Simulation summary

silver at the coincidence interface of rhodium (111) with silicon-terminated 3C-SiC(111), one impurity atom per 0.75 nm², near-coincidence match of 4:3 surface cells, in-plane rotation 30°, misfit accommodated by straining SiC 0.7% and 0.7% by PBEsol (remark: the same calculation in r2SCAN missed its lab check; an idealized interface, with no sites tried inside the SiC; the conductor would break within itself first; includes a transfer of charge that parted faces wouldn't have) -> change in ideal work of separation per segregant atom, Rice-Wang thermodynamic model, segregant on the SiC fracture surface (negative if embrittling) -0.86 eV
gaseous Ti(OMe)4(NHMe2), name: (dimethylamine)tetramethoxotitanium by binary-encounter-Bethe (BEB) theory on Hartree-Fock orbitals with an ωB97M-V threshold (remark: not checked against measurements) -> total electron impact ionisation cross-section at 10 eV 0.179 Å², total electron impact ionisation cross-section at 12 eV 0.730 Å², total electron impact ionisation cross-section at 15 eV 2.78 Å², total electron impact ionisation cross-section at 20 eV 8.23 Å², total electron impact ionisation cross-section at 30 eV 17.4 Å², total electron impact ionisation cross-section at 50 eV 25.8 Å²
reaction Al(CH3)2Cl* → Al(CH3)Cl* + CH3* on Al/Sc-terminated Al3Sc(111) precovered with 2.5 (MeCp) per nm², surface cell area 2.03 nm² by harmonic transition-state theory on optB88-vdW//rev-vdW-DF2 (remark: the same calculation in rev-vdW-DF2 missed its lab check on clean surfaces' barriers; the surface itself rearranges; the layer rearranges into a higher form than its reference, and a lower one may exist; may include a further rebuilding of the surface; any barrier to entering the layer is left out; may be too fast, as any rise to the separated fragments isn't counted) -> log10(reaction probability per collision from the gas) at 300 °C, site blocking by the layer ignored -3.3
cubic Rh-Al compound RhAl [Pm-3m, cubic], Y diffusion by exchange with a vacancy, replacing rhodium, with a rhodium-site vacancy as its partner by optB86b-vdW on r2SCAN geometries (remark: not checked against measurements; an upper bound; activation energies built on it missed their lab check) -> migration barrier in all three dimensions 3.51 eV, highest saddle-point energy for solute jumps, relative to the most stable solute–vacancy pair 1.77 eV
TaCl5 adsorption complex on clean Ta(110), coverage 0.81 per nm², reacted: split into TaCl3 (on Ta) and 2 × Cl (on Ta), 2 Ta-Cl bonds opened by vdW-DF2 (remark: the same calculation in r2SCAN+rVV10 missed its lab check; other products may be lower) -> reactive adsorption energy relative to the gas-phase molecule (negative = exothermic) -3.98 eV
amorphous In-Ga-Zn-O (In:Ga:Zn = 1:3:6), Zn atom (bonded to 4 O; 2.66 Å from the defect) at an O vacancy holding two H (charge +2; as one H on metal and a hydroxyl; the missing O was bonded to 4 Zn; nearest metals Zn at 1.8 Å, Zn at 2.1 Å, Zn at 2.7 Å, Zn at 2.9 Å and Ga at 3.5 Å) by r2SCAN (remark: such values missed their lab check; a learned potential made the glass) -> C_Q (e²qQ/h) of ⁶⁷Zn 17.1 MHz, η (EFG) 0.59
interstitial O near the a-HfO2/a-In2O3 interface, a-HfO2, 0.0 Å from interface 1, neighbours 1 Hf + 2 O at q = +2, 2 Hf + 1 In at q = -2 by HSE06 (remark: one site in one model; one charge is only metastable; not converged with the cell's size; this method missed its lab check) -> (0/-1) charge transition level above the VBM of amorphous In2O3 2.34 eV, depth of the (0/-1) defect level below the conduction band edge of amorphous In2O3 -0.30 eV, (0/-1) charge transition level above the VBM of amorphous HfO2 2.64 eV, depth of the (0/-1) defect level below the conduction band edge of amorphous HfO2 2.92 eV
(V_O + H) near the interface of GaN(1-100) with overlying SiO2, 0.7 angstroms inside the SiO2 (amorphous) from interface 1 by HISS (remark: one site in one model; not checked against measurements) -> H binding energy at fixed charge state q = +1 (free-atom reference, positive = bound) 3.61 eV, energy gain on capture of a neutral H atom from vacuum (Fermi level at the centre of the GaN gap, positive if exothermic) 3.19 eV, Eb vs. free H atom (EF = Ec of GaN, > 0 if bound) 1.16 eV
monoclinic HfO2(-111) hydroxylated to 2.3 terminal OH/nm² and 2.3 bridging OH/nm², reaction O-H* + GeF4 → O-GeF3* + HF (first ligand exchange), 1.31 nm² supercell by RPBE//r2SCAN+rVV10 (remark: not checked against measurements) -> reaction energy from separated reactants to separated products -0.57 eV, reaction energy from isolated reactants to adsorbed products (before desorption) -0.83 eV, gaseous product desorption energy 0.26 eV
bare Mo(110) surface, band of the umbrella of CH3 bonded to C (one mode per cell) at the reacting site after the step Pt(MeCp)Me3 → Pt(MeCp)Me2* + Me*, cell area 1.1 nm² by rev-vdW-DF2 (remark: such values missed their lab check in r2SCAN+rVV10; other bonds also changed, which the equation doesn't show; the product may have lower forms) -> harmonic wavenumber 1345 cm^-1
otherwise hydrogen-covered silicon (001)-(2×1) surface, reaction GeCl4(g) → GeCl3* + Cl* (dissociative adsorption) at neighbouring atoms of two dimers in one row (bare Si and bare Si), 2.36 nm² surface cell by HSE06-D3(BJ)//r2SCAN+rVV10 (remark: not checked against measurements) -> E_ads before reaction (negative = bound) -0.53 eV, energy of reaction, from isolated reactants to product -3.54 eV
zinc oxide (ZnO), pair made of Cu replacing Zn and N replacing O, charge -1, spin 1/2, about C3v symmetry, nucleus: Zn with 4 O at 1.95 to 1.98 Å, 3.25 Å from the atom with the most spin, mean of 3 alike by r2SCAN on HSE06 geometries -> ⁶⁷Zn quadrupolar coupling constant CQ -2.54 MHz, Voronoi spin population of the atom 0.003 electrons
pristine Ir(111), ordered monolayer of the phosphonic acid C6H7O3P (R-PO(OH)2 → RPO3* + H2, R = phenyl) by BEEF-vdW on rev-vdW-DF2 geometries (remark: not checked against measurements; a thicker slab probably binds a little more strongly; a small difference, which magnifies errors) -> reaction energy per additional molecule as coverage goes from 3.93 to 4.49 nm⁻² (negative if favourable) 0.0 eV, reaction energy per additional molecule as coverage goes from 4.49 to 5.24 nm⁻² (negative if favourable) 0.2 eV
product complex for the gas-phase ligand-exchange reaction HfI4 + Al(C2H5)3 → Hf(C2H5)I3 + Al(C2H5)2I, total electron spin 0 by ωB97X-D3(BJ) -> r_Al–I (bond formed during the reaction) 2.64 angstrom, MBO of the Al–I bond that forms in the reaction 0.62
N-for-Si substitution near the HfO2/Si(001) interface, in the silicon, 1.8 Å away from interface 1 with HfO2, top (001) face by r2SCAN (remark: one site in one model; a metastable level in HSE06; includes a wider rearrangement of the stack; its rebonding leaves an atom further out short of a bond; the same calculation in HSE06 missed its lab check) -> Et − Ev (-2/-3), Si 0.62 eV
amorphous In-Ga-Zn-O (In:Ga:Zn = 1:3:2), Ga atom (with a share of the trapped electrons; neighbours O at 1.88, 1.95 and 1.98 Å; nearest metal Ga at 2.52 Å; 1.64 Å from the defect) at an O vacancy holding one H (charge -1; as H on metal; the missing O was bonded to 2 Ga and 1 Zn; nearest metals Ga at 1.5 Å, Ga at 1.6 Å, Zn at 2.0 Å, Ga at 3.5 Å and Zn at 3.5 Å) by r2SCAN ΔSCF (remark: not checked against measurements; a learned potential made the glass; metals trap two of the electrons, and in HSE06 such forms are almost never as stable as charge +1; without the cell's charged background, about 0.2 eV higher per unit of positive charge) -> Ga 2p XPS binding energy shift vs. the mean over Ga atoms in the defect-free film -0.34 eV